Simulation summary

When the Al_{Si}-N_{C} complex in 3C-carborundum (F4̄3m, cubic) (charge-state-specific ground-state geometry) is calculated with DD-r²SCAN (remark: not checked against measurements), the lowest principal value of the elastic dipole (positive if it expands the crystal) (charge 0) is 0.6 eV, the middle principal value of the elastic dipole (positive if it expands the crystal) (charge 0) is 0.6 eV and the highest principal value of the elastic dipole (positive if it expands the crystal) (charge 0) is 0.9 eV.
When the reaction H* + H* → H2(g) (recombinative desorption) at two bonded surface atoms (Ga-H and P-H) on otherwise bare GaAs(110) (in-plane supercell area 1.35 nm²) is calculated with transition-state theory on HSE06-D3(BJ)//r²SCAN+rVV10 (remark: r2SCAN+rVV10 missed its lab check on barriers; a higher saddle may lie on the way), the log10 of the rate constant of crossing the barrier in s⁻¹ (400 °C) is 0.6, the log10 of the rate constant of crossing the barrier in s⁻¹ (550 °C) is 2.9 and the log10 of the rate constant of crossing the barrier in s⁻¹ (700 °C) is 4.5.
When N on O's site next to a vacancy of Y in cubic Y2O3 (Ia-3) (charge +1, spin 1/2, on the Y site with 6 O at a mean 2.28 Å, about C1 symmetry, nucleus: Y with 6 O at 2.22 to 2.44 Å and 1 N at 2.94 Å, 2.94 Å from the atom with the most spin) is calculated with HSE06 hybrid DFT (remark: the isotropic part lacks core polarization), the isotropic ⁸⁹Y hyperfine coupling a is 1.60 MHz and the axial ⁸⁹Y hyperfine coupling b (A∥ = a + 2b) is -0.32 MHz.
We ran transition-state theory on rev-vdW-DF2//r²SCAN+rVV10 on the etch step (*Ge)2(*SiH)Ge• + CHF3(g) → (*Ge)2(*SiH)GeF + CHF2(g) (the dangling bond taking F from CHF3) on H/Si₀.₅Ge₀.₅(100)-(2×1) at a coverage of one H on each dimer atom (A_cell = 1.22 nm²) (remark: r2SCAN+rVV10 missed its lab check on barriers; one random arrangement of the alloy; semilocal DFT tends to lower or remove radicals' barriers) and found that its log10 of the rate of crossing the barrier in s⁻¹ (from the gas at 1 Torr, per free site, 25 °C) is -14.5, its log10 of the rate of crossing the barrier in s⁻¹ (from the gas at 1 Torr, per free site, 250 °C) is -6.9, its log10 of the rate of crossing the barrier in s⁻¹ (from the gas at 1 Torr, per free site, 600 °C) is -2.6, its log10 of the rate constant of crossing the barrier in s⁻¹ (from the adsorbed state, 25 °C) is -6.7 and its log10 of the rate constant of crossing the barrier in s⁻¹ (from the adsorbed state, 250 °C) is 1.7.